First-principles data

* zircon-type ScAsO4 (I4_1/amd): r²SCAN+D4 calculated band gap 4.75 eV
* Cu2InGaS4 (I-4): HSE06 calculated band gap 1.67 eV
* AuInBi (F-43m): r²SCAN calculated band gap 0.00 eV
* HgBr (I4/mmm): HSE06 calculated band gap 2.63 eV
* CsAuO (I4/mmm): r²SCAN calculated band gap 1.64 eV
* AgNO3 (R3c): an optimally tuned hybrid with spin-orbit coupling calculated band gap 5.53 eV
* Na5HfAs3 (P2_1/c): HSE06 calculated band gap 1.57 eV
* KSn2F5 (P-1): HSE06 calculated band gap 4.11 eV
* SrCd2As2 (P-3m1): DD-RSH-CAM with spin-orbit coupling calculated band gap 0.90 eV
* LaMgAs (P4/nmm): r²SCAN calculated band gap 0.00 eV
* Pd2TeCl2 (Ibam): HSE06 calculated band gap 1.19 eV
* SrNi2Ge2 (I4/mmm): r²SCAN calculated band gap 0.00 eV [experiment: band gap = 0 eV (ThCr2Si2 type, a metal, no gap)]
* CsCu3S3 (P-62m): PBE calculated band gap 0.00 eV
* LaAuO2 (P63/mmc): GW (G0W0@r²SCAN) calculated band gap 4.08 eV
* LiCdO (R-3m): HSE06 calculated band gap 0.44 eV
* Li2HgO2 (I4/mmm): DD-r²SCANH with spin-orbit coupling calculated band gap 5.18 eV